Calculated properties

| formula | space group | case | method | result |
|---|---|---|---|---|
| Y2Sc3N5 | R-3m | +0.5% biaxial strain in the (0001) plane | DFT (LDA) | E$_{strained}$ − E$_{unstrained}$ 0.794 meV/atom; mean in-plane stress (negative in compression) 2.238 GPa |
| W$_6$Mo | Fmmm | +1.5% [010] uniaxial strain, lateral dimensions fixed | PET-OMat-S (machine-learned potential) | E$_{strained}$ − E$_{unstrained}$ 5.100 meV/atom; uniaxial stress (tension positive) 6.670 GPa |